DFT results

Within DFT-r2SCAN, B2 C2 Gd1 [P4/mbm] is found to have a L* of 58, a CIELAB a* of 8, a colour coordinate b* of 5 and a C*_ab of 9. Au1 Ba2 Ga4 Pd3 [P-4m2] was studied in DFT-r2SCAN, where its L* equals 86, its CIELAB a* equals -5, its colour coordinate b* equals 11 and its C*_ab equals 12. Within DFT-r2SCAN, CoNiPd2 [P4/mmm] is found to have a L* of 87, a CIELAB a* of -1, a colour coordinate b* of 6 and a C*_ab of 6. Within DFT-r2SCAN, Au1 C2 S1 Sc4 [P-6m2] is found to have a L* of 75, a CIELAB a* of -3, a colour coordinate b* of 1 and a C*_ab of 3. C2 La2 S1 [C2/c] was studied in DFT-r2SCAN, where its L* equals 67, its CIELAB a* equals 7, its colour coordinate b* equals 45 and its C*_ab equals 46. Al10 Ca1 Ir2 [Cmcm] was studied in DFT-r2SCAN, where its L* equals 82, its CIELAB a* equals -1, its colour coordinate b* equals -1 and its C*_ab equals 1. Within DFT-r2SCAN, Ca1 Mg3 Pt1 [P2_1/m] is found to have a L* of 88, a CIELAB a* of 1, a colour coordinate b* of 5 and a C*_ab of 5. Cu1 Si2 Y1 Zn1 [I-4m2] was studied in DFT-r2SCAN, where its L* equals 76, its CIELAB a* equals 2, its colour coordinate b* equals -1 and its C*_ab equals 2. Within DFT-r2SCAN, Ag1 Ca1 In6 [Cmmm] is found to have a L* of 93, a CIELAB a* of 0.00, a colour coordinate b* of 1 and a C*_ab of 1. Within DFT-r2SCAN, Bi1 Pd1 Pt1 [C2/m] is found to have a L* of 81, a CIELAB a* of 2, a colour coordinate b* of 5 and a C*_ab of 5. C1 Mn1 Sc2 Sn1 [P4/mmm] was studied in DFT-r2SCAN, where its L* equals 72, its CIELAB a* equals 1, its colour coordinate b* equals -2 and its C*_ab equals 3. Within DFT-r2SCAN, Hf2Ir5Pt [Pbam] is found to have a L* of 75, a CIELAB a* of 1, a colour coordinate b* of 0.00 and a C*_ab of 1. Within DFT-r2SCAN, Os2 Si2 Th1 [I4/mmm] is found to have a L* of 69, a CIELAB a* of -3, a colour coordinate b* of -1 and a C*_ab of 3. Within DFT-r2SCAN, SrLaMg6 [Amm2] is found to have a L* of 85, a CIELAB a* of -1, a colour coordinate b* of 10 and a C*_ab of 10. Mg6 S8 Sc1 [Fm-3m] was studied in DFT-r2SCAN, where its L* equals 39, its CIELAB a* equals -2, its colour coordinate b* equals -9 and its C*_ab equals 9. Within DFT-r2SCAN, Bi2 Sc5 Si2 [Cmce] is found to have a L* of 72, a CIELAB a* of 2, a colour coordinate b* of 3 and a C*_ab of 3. C2 P1 S1 Sc4 [P-6m2] was studied in DFT-r2SCAN, where its L* equals 69, its CIELAB a* equals -4, its colour coordinate b* equals -2 and its C*_ab equals 5. Within DFT-r2SCAN, Ga1 Y1 Zn1 [P6_3/mmc] is found to have a L* of 73, a CIELAB a* of 7, a colour coordinate b* of 7 and a C*_ab of 10. Within r2SCAN+rVV10, Bi1 Ge4 Te5 [Immm] is found to have a L* of 92, a CIELAB a* of 0.00, a colour coordinate b* of -2 and a C*_ab of 2. Within r2SCAN+rVV10, Ca3 Sc1 Te6 Y2 [C2/m] is found to have a L* of 44, a CIELAB a* of 0.00, a colour coordinate b* of -16 and a C*_ab of 16. Within DFT-r2SCAN, Y6Ru5Au [Immm] is found to have a L* of 73, a CIELAB a* of 6, a colour coordinate b* of 7 and a C*_ab of 9. Mo1 N1 Ta1 [P4/nmm] was studied in DFT-r2SCAN, where its L* equals 79, its CIELAB a* equals 2, its colour coordinate b* equals 10 and its C*_ab equals 10. C2 In1 Nb4 Si1 [P-6m2] was studied in DFT-r2SCAN, where its L* equals 76, its CIELAB a* equals 0.00, its colour coordinate b* equals 3 and its C*_ab equals 3. Within DFT-r2SCAN, La2 Pt1 Zn5 [Cmcm] is found to have a L* of 82, a CIELAB a* of 1, a colour coordinate b* of 8 and a C*_ab of 8.